Computed values

Crystal; Case; Theory; Remark; Net Pt growth per cycle (400 °C) [atoms/nm²]; Net Si growth per cycle (400 °C) [atoms/nm²]
thermal ALD of PtSi on Si-terminated PtSi(011) (axes b < a < c) from Pt(CH3)3Cp, then Si3H8; doses: 10 Pa for 2 s then 100 Pa for 10 s, with 5 s purges; a mean-field microkinetic model on RPBE//rev-vdW-DF2 (worse than guessing on published processes); "this model missed its lab check; the model has no sink for the precursor's carbon, so any that stays limits growth; saturation is unsure, as dense layers rebuild the surface; no growth of PtSi; that may be false, as this functional puts deposition too far uphill"; 0.00; 0.00